DFT results

Calculations on hafnium zirconium chloride (HfZrCl$_8$) (P2) (-0.75% isotropic strain within the (001) plane) with r2SCAN+D3(BJ) yield a total energy per atom referenced to zero strain of 0.646 meV/atom and an average in-plane stress (σ$_{xx}$ + σ$_{yy}$)/2 (tensile > 0) of -0.314 GPa. With GGA-PBEsol, we obtain for Cd3Hg3S5Se (P3m1) an E$_{form}$ of -0.4 eV atom⁻¹.